Calculated properties

Crystal  Case  Method  Result
Hf–Hf pair (neutral atoms, isolated)  lowest-energy electronic state found  scalar-relativistic r²SCAN  energy of the second-lowest electron configuration found relative to the lowest at r = 2 Å 0.05 eV; energy of the second-lowest electron configuration found relative to the lowest at r = 2.2 Å 0.36 eV
isolated system of one neutral rubidium atom and one neutral antimony atom  lowest-energy electronic state found  scalar-relativistic r²SCAN  energy of the second-lowest electron configuration found relative to the lowest at r = 0.35 Å 0.85 eV; energy of the second-lowest electron configuration found relative to the lowest at r = 0.4 Å 0.60 eV; energy of the second-lowest electron configuration found relative to the lowest at r = 0.5 Å 0.67 eV; energy of the second-lowest electron configuration found relative to the lowest at r = 0.7 Å 0.17 eV; energy of the second-lowest electron configuration found relative to the lowest at r = 0.8 Å 0.87 eV; energy of the second-lowest electron configuration found relative to the lowest at r = 2.2 Å 0.61 eV
an isolated pair of neutral Li and K atoms  lowest electronic state found  scalar-relativistic r²SCAN  energy of the second-lowest electron configuration found relative to the lowest at r = 1.4 Å 0.48 eV; energy of the second-lowest electron configuration found relative to the lowest at r = 1.5 Å 0.42 eV; energy of the second-lowest electron configuration found relative to the lowest at r = 1.6 Å 0.38 eV; energy of the second-lowest electron configuration found relative to the lowest at r = 1.8 Å 0.39 eV; energy of the second-lowest electron configuration found relative to the lowest at r = 2 Å 0.47 eV; energy of the second-lowest electron configuration found relative to the lowest at r = 2.2 Å 0.58 eV
isolated system of one neutral yttrium atom and one neutral indium atom  lowest-energy electronic state found  scalar-relativistic r²SCAN  energy of the second-lowest electron configuration found relative to the lowest at r = 2.6 Å 0.25 eV
an isolated pair of neutral Be and Kr atoms  lowest electronic state found  scalar-relativistic r²SCAN  energy of the second-lowest electron configuration found relative to the lowest at r = 1.8 Å 0.63 eV; energy of the second-lowest electron configuration found relative to the lowest at r = 2 Å 0.84 eV
isolated system of one neutral copper atom and one neutral xenon atom  lowest-energy electronic state found  scalar-relativistic r²SCAN  energy of the second-lowest electron configuration found relative to the lowest at r = 0.45 Å 0.52 eV; energy of the second-lowest electron configuration found relative to the lowest at r = 0.5 Å 0.76 eV; energy of the second-lowest electron configuration found relative to the lowest at r = 0.6 Å 0.63 eV; energy of the second-lowest electron configuration found relative to the lowest at r = 0.7 Å 0.19 eV; energy of the second-lowest electron configuration found relative to the lowest at r = 0.8 Å 0.94 eV
isolated system of one neutral niobium atom and one neutral technetium atom  lowest-energy electronic state found  scalar-relativistic r²SCAN  energy of the second-lowest electron configuration found relative to the lowest at r = 1.3 Å 0.57 eV; energy of the second-lowest electron configuration found relative to the lowest at r = 1.4 Å 0.59 eV; energy of the second-lowest electron configuration found relative to the lowest at r = 1.5 Å 0.66 eV; energy of the second-lowest electron configuration found relative to the lowest at r = 1.6 Å 0.79 eV
isolated system of one neutral copper atom and one neutral lead atom  lowest-energy electronic state found  scalar-relativistic r²SCAN  energy of the second-lowest electron configuration found relative to the lowest at r = 1.6 Å 0.01 eV; energy of the second-lowest electron configuration found relative to the lowest at r = 1.8 Å 0.51 eV; energy of the second-lowest electron configuration found relative to the lowest at r = 2 Å 0.80 eV; energy of the second-lowest electron configuration found relative to the lowest at r = 2.2 Å 0.95 eV